Simulation summary

Rh (Fm-3m) (in shear on (111) along [-1-12], other stresses relaxed) was studied in r²SCAN, where its shear stress (true) at 1.4% applied shear strain equals 2.05 GPa, its shear stress (true) at 3.5% applied shear strain equals 5.17 GPa, its shear stress (true) at 7% applied shear strain equals 10.3 GPa, its shear stress (true) at 10.5% applied shear strain equals 14.9 GPa, its shear stress (true) at 14% applied shear strain equals 18.5 GPa and its shear stress (true) at 17.5% applied shear strain equals 20.3 GPa.
SiC (P63mc) (polytype 4H, shear plane (11-20), shear direction [0001], other σij = 0) was studied in RPBE (remark: past the first instability in r2SCAN), where its shear stress (true) at 35% applied shear strain equals 39.9 GPa, its shear stress (true) at 38.5% applied shear strain equals 40.6 GPa, its shear stress (true) at 40.2% applied shear strain equals 40.7 GPa and its shear stress (true) at 41.1% applied shear strain equals 40.6 GPa.
Within RPBE, an ordered substitutional alloy with As occupying 1/16 of the Si sites in Si (Fd-3m) (neutral Si15As supercell, space group F-43m, (111)[11-2] shear, all other stress components relaxed) is found to have a shear stress (true) at 21% applied shear strain of 5.98 GPa, a shear stress (true) at 24.5% applied shear strain of 6.61 GPa, a shear stress (true) at 28% applied shear strain of 6.93 GPa, a shear stress (true) at 31.5% applied shear strain of 7.07 GPa, a shear stress (true) at 35% applied shear strain of 7.09 GPa and a shear stress (true) at 38.5% applied shear strain of 6.96 GPa.
Ru (P63/mmc) (in shear on (10-10) along [0001], other stresses relaxed) was studied in RPBE, where its shear stress (true) at 1.4% applied shear strain equals 2.50 GPa, its shear stress (true) at 3.5% applied shear strain equals 6.17 GPa, its shear stress (true) at 7% applied shear strain equals 11.8 GPa, its shear stress (true) at 10.5% applied shear strain equals 15.5 GPa, its shear stress (true) at 12.2% applied shear strain equals 16.5 GPa and its shear stress (true) at 13.4% applied shear strain equals 16.9 GPa.
ScAl3 (Pm-3m) (L12 structure, in shear on (111) along [1-10], other stresses relaxed) was studied in PBEsol, where its shear stress (true) at 1.4% applied shear strain equals 1.11 GPa, its shear stress (true) at 3.5% applied shear strain equals 2.70 GPa, its shear stress (true) at 7% applied shear strain equals 4.97 GPa, its shear stress (true) at 10.5% applied shear strain equals 6.43 GPa, its shear stress (true) at 14% applied shear strain equals 7.13 GPa and its shear stress (true) at 17.5% applied shear strain equals 7.60 GPa.
ZnO (P63mc) (WZ, (10-10)[-12-10] shear loading, other σij = 0) was studied in PBEsol, where its shear stress (true) at 21% applied shear strain equals 6.64 GPa, its shear stress (true) at 24.5% applied shear strain equals 6.91 GPa and its shear stress (true) at 28% applied shear strain equals 6.63 GPa.
An ordered substitutional alloy with Sb occupying 1/4 of the As sites in GaAs (F-43m) (neutral Ga4As3Sb supercell, space group P-43m, (111)[11-2] shear, all other stress components relaxed) was studied in RPBE, where its shear stress (true) at 21% applied shear strain equals 4.11 GPa, its shear stress (true) at 24.5% applied shear strain equals 4.40 GPa, its shear stress (true) at 28% applied shear strain equals 4.55 GPa, its shear stress (true) at 31.5% applied shear strain equals 4.49 GPa and its shear stress (true) at 35% applied shear strain equals 4.36 GPa.
C (Fd-3m) (under (111)[-1-12] shear, all other stress components relaxed) was studied in r²SCAN, where its shear stress (true) at 1.4% applied shear strain equals 7.43 GPa, its shear stress (true) at 3.5% applied shear strain equals 18.9 GPa, its shear stress (true) at 7% applied shear strain equals 38.5 GPa, its shear stress (true) at 10.5% applied shear strain equals 58.4 GPa, its shear stress (true) at 14% applied shear strain equals 78.4 GPa and its shear stress (true) at 17.5% applied shear strain equals 97.5 GPa.